formula	case	functional	remark	result
CH2CN* → CH2* + CN* on Si-terminated NiSi2(111)	-	RPBE//rev-vdW-DF2	-	ETS − EIS, with the adsorbed reactant as initial state 1.85 eV
dissociation step CH3NH(a) → CH3(a) + NH(a) on the Si-terminated (10-11) slab of hexagonal MoSi2	-	r2SCAN+rVV10//rev-vdW-DF2	the same calculation in rev-vdW-DF2 missed its lab check	ETS − EIS, with the adsorbed reactant as initial state 2.51 eV
dissociation of adsorbed CNH into adsorbed CN and H on the Si/Ti-terminated Ti5Si3(0001) surface	-	r2SCAN+rVV10//rev-vdW-DF2	the same calculation in rev-vdW-DF2 missed its lab check; run without spin, with rev-vdW-DF2's change with spin added; the program warned about an electronic state	ETS − EIS, with the adsorbed reactant as initial state 1.04 eV
the reaction Cu(CH3CH(CH3)NC(CH3)NC(CH3)CH3)* → Cu* + CH3CH(CH3)NC(CH3)NC(CH3)CH3* on Cu(111)	-	optB88-vdW//rev-vdW-DF2	the same calculation in rev-vdW-DF2 missed its lab check	ETS − EIS, with the adsorbed reactant as initial state 1.19 eV
reaction cyclo[C(C(C)(CH2))CHCHC(CO)CHCH]* → cyclo[C(CC)CHCHC(CO)CHCH]* + CH2* on Ru(10-11)	-	r2SCAN+rVV10//rev-vdW-DF2	the same calculation in rev-vdW-DF2 missed its lab check	ETS − EIS, with the adsorbed reactant as initial state 1.03 eV
SiH3N(CH3)2(ads) → SiH2N(CH3)2(ads) + H(ads) on Ni-terminated δ-Ni2Si(100) (axes b < a < c)	-	RPBE//rev-vdW-DF2	it probably has a faster way to split	ETS − EIS, with the adsorbed reactant as initial state 0.07 eV; saddle-point energy with respect to the gaseous reactant -1.07 eV
dissociation of an adsorbed C6 chain into CCCC* and C2* on the Al/Sc-terminated Al3Sc(111) surface	chain-C6: a chain of bare carbon atoms	RPBE//rev-vdW-DF2	-	ETS − EIS, with the adsorbed reactant as initial state 1.54 eV
H2O(ads) → OH(ads) + H(ads) on Al-terminated RuAl(100)	-	optB88-vdW//rev-vdW-DF2	the same calculation in rev-vdW-DF2 missed its lab check	ETS − EIS, with the adsorbed reactant as initial state 0.38 eV; saddle-point energy with respect to the gaseous reactant -0.22 eV
CH3NH* → CH3* + NH* on Al-terminated Al3Ti(110)	-	rev-vdW-DF2	this method missed its lab check	ETS − EIS, with the adsorbed reactant as initial state 1.75 eV
Al(C2H5)2* → Al(C2H5)* + C2H5* on Al/Co-terminated CoAl(110)	-	optB88-vdW//rev-vdW-DF2	the same calculation in rev-vdW-DF2 missed its lab check	ETS − EIS, with the adsorbed reactant as initial state 0.02 eV
Mo(111): MoO(acac)* -> MoO* + acac*	acac: acetylacetonate	r2SCAN+rVV10//rev-vdW-DF2	the same calculation in rev-vdW-DF2 missed its lab check; only an estimate, as no saddle converged	ETS − EIS, with the adsorbed reactant as initial state 1.25 eV
formation of Ta(NH2)(HF)* from Ta(NH3)F* on the N-terminated (10-11) facet of ε-phase TaN	-	rev-vdW-DF2	this method missed its lab check	ETS − EIS, with the adsorbed reactant as initial state 2.08 eV
SiH2OCH3(ads) → SiHOCH3(ads) + H(ads) on Si-terminated TaSi2(10-12)	-	rev-vdW-DF2	this method missed its lab check; the surface itself rearranges	ETS − EIS, with the adsorbed reactant as initial state 0.35 eV
Ir(CH2CHCH2)2* → Ir(CH2CHCH2)* + CH2CHCH2* on Si-terminated IrSi(011) (b < a < c)	-	rev-vdW-DF2	this method missed its lab check; the barrier may be too low, as DFT didn't follow the whole path	ETS − EIS, with the adsorbed reactant as initial state 0.44 eV
reaction Al(CH3)3* → Al(CH3)2* + CH3* on Al/Ni-terminated NiAl(110) precovered with 3.2 CH2CHCH2 per nm²	0.94 nm² cell	RPBE//rev-vdW-DF2	the saddle has no imaginary mode on a rigid slab; the reactant is unbound in this method, so this means little	ETS − EIS, with the adsorbed reactant as initial state 0.54 eV
SiHF* dissociation into SiH* and F* on the Si-terminated C49-TiSi2(021) surface (a < c < b)	-	rev-vdW-DF2	this method missed its lab check	ETS − EIS, with the adsorbed reactant as initial state 0.57 eV
reaction Nb(CH3NCH2)(N(CH3)2)4* → Nb(N(CH3)2)4* + CH3NCH2* on Si-terminated NbSi2(10-12)	-	RPBE//rev-vdW-DF2	the barrier may be far too high, as the path may not begin at the reactant's lowest pose	ETS − EIS, with the adsorbed reactant as initial state 0.85 eV
the reaction SiF2I2* → SiFI2* + F* on Ni/Si-terminated NiSi(111)	-	rev-vdW-DF2	this method missed its lab check; only an estimate, as no saddle converged	ETS − EIS, with the adsorbed reactant as initial state 1.03 eV; saddle-point energy with respect to the gaseous reactant 0.46 eV
the reaction BF3* → BF2* + F* on Ir(111)	-	RPBE//rev-vdW-DF2	the reactant is unbound in this method, so this means little	ETS − EIS, with the adsorbed reactant as initial state 1.14 eV
formation of cyclo[CCHCHCHCHCH]* and H* from C6H6* on the (110) surface of W	-	r2SCAN+rVV10//rev-vdW-DF2	the same calculation in rev-vdW-DF2 missed its lab check	ETS − EIS, with the adsorbed reactant as initial state 0.91 eV; saddle-point energy with respect to the gaseous reactant -2.04 eV
the reaction SiCl3CH3* → SiCl2CH3* + Cl* on Ni(111)	-	r2SCAN+rVV10//rev-vdW-DF2	the same calculation in rev-vdW-DF2 missed its lab check	ETS − EIS, with the adsorbed reactant as initial state 0.38 eV; saddle-point energy with respect to the gaseous reactant -0.24 eV
*HCOO → *HCO + *O over Co(0001)	-	RPBE//rev-vdW-DF2	-	ETS − EIS, with the adsorbed reactant as initial state 1.14 eV
the reaction AlH3F* → AlH3* + F* on Al/Ir-terminated IrAl(110)	-	optB88-vdW//rev-vdW-DF2	the same calculation in rev-vdW-DF2 missed its lab check	ETS − EIS, with the adsorbed reactant as initial state 1.33 eV
the reaction Al(N(CH3)2)3F* → Al(N(CH3)2)2F* + N(CH3)2* on Al-terminated γ-TiAl(110)	-	optB88-vdW//rev-vdW-DF2	the same calculation in rev-vdW-DF2 missed its lab check	ETS − EIS, with the adsorbed reactant as initial state 0.60 eV
the reaction CF3* → CF2* + F* on Rh(211)	-	optB88-vdW//rev-vdW-DF2	the same calculation in rev-vdW-DF2 missed its lab check	ETS − EIS, with the adsorbed reactant as initial state 0.20 eV
the reaction ZrCl3* → ZrCl2* + Cl* on Si-terminated ZrSi2(021) (axes c < a < b)	-	r2SCAN+rVV10//rev-vdW-DF2	the same calculation in rev-vdW-DF2 missed its lab check	ETS − EIS, with the adsorbed reactant as initial state 1.02 eV
the reaction Hf(CH3NCH2)* → Hf* + CH3NCH2* on Hf/N-terminated HfN(100)	-	rev-vdW-DF2	this method missed its lab check; the program warned about an electronic state	ETS − EIS, with the adsorbed reactant as initial state 1.67 eV
AlBr2Cl(ads) → AlBrCl(ads) + Br(ads) on Al-terminated Al3Ta(110)	-	rev-vdW-DF2	this method missed its lab check	ETS − EIS, with the adsorbed reactant as initial state 0.45 eV; saddle-point energy with respect to the gaseous reactant -1.96 eV
surface reaction CH2C_ads → CH2_ads + C_ads at the Co/Si-terminated (100) surface of CoSi	-	rev-vdW-DF2	this method missed its lab check	ETS − EIS, with the adsorbed reactant as initial state 1.90 eV
reaction Mo((CH3)3CN)2(N(CH3)2)* → Mo((CH3)3CN)2* + N(CH3)2* on Mo/N-terminated β-Mo2N(001)	-	RPBE//rev-vdW-DF2	the program warned about an electronic state	ETS − EIS, with the adsorbed reactant as initial state 0.59 eV
reaction Al(C2H5)3* → Al(C2H5)2* + C2H5* on Al-terminated θ-CuAl2(001) precovered with 1.1 dmap per nm²	1.83 nm² cell, dmap: 1-dimethylamino-2-propoxide	optB88-vdW//rev-vdW-DF2	the same calculation in rev-vdW-DF2 missed its lab check on clean surfaces' barriers; it may split as it lands; the saddle has no imaginary mode on a rigid slab; the saddle is mainly another motion than the bond's breaking	ETS − EIS, with the adsorbed reactant as initial state 0.31 eV
dissociation of adsorbed SiH2I into SiHI* and H* on Si-terminated t-WSi2(112) (tetragonal)	-	RPBE//rev-vdW-DF2	-	ETS − EIS, with the adsorbed reactant as initial state 0.56 eV